Simulation summary

CCSD(T)//ωB97X-D3(BJ) predicts that gaseous BMe3(PH3) (name: trimethyl(phosphine)boron) (remark: not checked against measurements; the ion is at best metastable) has an anion vertical detachment energy (the anion is in loosely held pieces) of 2.12 eV.
CCSD(T)//ωB97X-D3(BJ) gives gaseous SiHF3 (name: trifluorosilane) (remark: not checked against measurements; the ion is at best metastable) an anion vertical detachment energy of 1.78 eV.
B2GP-PLYP-D3(BJ)//ωB97X-D3(BJ) predicts that gaseous ZrMeF (name: fluoro(methyl)zirconium) (remark: not checked against measurements; spin-contaminated) has an anion vertical detachment energy of 0.81 eV.
PBE0-D3(BJ)//ωB97X-D3(BJ) predicts that gaseous IrBr4 (name: iridium tetrabromide) (remark: not checked against measurements) has an anion vertical detachment energy of 4.36 eV.
ωB97M-V//ωB97X-D3(BJ) predicts that gaseous CH2NH2 (name: aminomethyl radical) (remark: not checked against measurements; the ion is at best metastable) has an anion vertical detachment energy of 0.36 eV.
ωB97M-V//ωB97X-D3(BJ) gives gaseous ZnMeF (name: fluoro(methyl)zinc) (remark: not checked against measurements; the ion is at best metastable) an anion vertical detachment energy of 0.86 eV.
ωB97M-V//ωB97X-D3(BJ) gives gaseous MnO2Cl (name: chlorodioxomanganese) (remark: not checked against measurements; a ground state's spin is unsure; spin-contaminated) an anion vertical detachment energy of 3.96 eV.
PBE0-D3(BJ)//ωB97X-D3(BJ) predicts that gaseous IrCl2(OH) (name: dichloro(hydroxo)iridium) (remark: not checked against measurements) has an anion vertical detachment energy of 3.13 eV.
PBE0-D3(BJ)//ωB97X-D3(BJ) gives gaseous Mn(EtCp)2 (name: bis(ethylcyclopentadienyl)manganese) (remark: not checked against measurements) an anion vertical detachment energy of 0.57 eV.
B2GP-PLYP-D3(BJ)//ωB97X-D3(BJ) predicts that gaseous IrO2Br2 (name: dibromodioxoiridium) (remark: not checked against measurements) has an anion vertical detachment energy of 4.70 eV.
B2GP-PLYP-D3(BJ)//ωB97X-D3(BJ) gives gaseous MnI(CO) (name: carbonyliodomanganese) (remark: not checked against measurements; spin-contaminated; probably a little low, as the bonds to iodine come out too short) an anion vertical detachment energy of 1.44 eV.
CCSD(T)//ωB97X-D3(BJ) predicts that gaseous Bi(NH2)3 (name: triamidobismuth) (remark: not checked against measurements; the ion is at best metastable) has an anion vertical detachment energy of 0.90 eV.
PBE0-D3(BJ)//ωB97X-D3(BJ) predicts that gaseous Se(NH2)2 (name: diamidoselenium) (remark: not checked against measurements; the ion is at best metastable) has an anion vertical detachment energy of 1.41 eV.
ωB97M-V//ωB97X-D3(BJ) predicts that gaseous ClO3F (name: fluorotrioxochlorine) (remark: not checked against measurements; spin-contaminated) has an anion vertical detachment energy of 4.82 eV.
ωB97M-V//ωB97X-D3(BJ) gives gaseous PH(NH2) (name: amidohydridophosphorus) (remark: not checked against measurements) an anion vertical detachment energy of 1.00 eV.
r2SCAN-D4//ωB97X-D3(BJ) gives gaseous ReS (name: rhenium monosulfide) (remark: not checked against measurements; includes a large, rough spin-orbit shift) an anion vertical detachment energy of 1.81 eV.